F trapped at a vacancy in W [Im-3m] (F next to 5 W) was studied in r2SCAN+rVV10 on rescaled r2SCAN geometries (remark: not checked against measurements), where its interstitial F–vacancy binding energy without zero-point correction (positive = attractive) equals 4.30 eV and its zero-point-corrected vacancy binding energy E$_{bind}$ of interstitial F (ZPE from r2SCAN, positive when binding is favorable) equals 4.36 eV.